Na<sub>3</sub>Ni<sub>2</sub>OsO<sub>6</sub> [C2/m] by r2SCAN → average nickel spin moment with its induced spin polarisation included 1.89 μ_B, average osmium spin moment with its induced spin polarisation included 2.78 μ_B
Ta5Au [Cmmm] by r2SCAN → Ta-5d N(E<sub>F</sub>) per eV per Ta atom 0.84, Au-5d N(E<sub>F</sub>) per eV per Au atom 0.20